Computed values

V-doped 3C-SiC (F-43m) with 3.12% of the Si sites substituted (1.5×10²¹ cm⁻³), periodic array of neutral dopants, at the undoped r2SCAN lattice, site symmetry -42m, no spin-orbit coupling | LAK on r2SCAN geometries (remark: not checked against measurements; another form is close in energy, and other methods may prefer it) | theoretical mean energy of the second-lowest majority-spin V d level in the gap (above the valence band edge) 2.17 eV | theoretical bottom of the second-lowest majority-spin V d level in the gap (above the valence band edge) 2.08 eV | theoretical top of the second-lowest majority-spin V d level in the gap (above the valence band edge) 2.22 eV | filling of the second-lowest majority-spin V d level in the gap 0.0 % | share on V of the second-lowest majority-spin V d level in the gap 85 %